NaTi2Ta2N5 in C2/m by GGA-PBEsol → G 170 GPa, tensile modulus 416 GPa
TlY8Mn7O24 in P-1, triclinic by r²SCAN+U → G 62 GPa, tensile modulus 166 GPa
RbHf7N8 in P-3m1, trigonal by r²SCAN → G 126 GPa, tensile modulus 314 GPa
Sc3PdAl2 in Fd-3m, cubic by r²SCAN → G 54 GPa, tensile modulus 137 GPa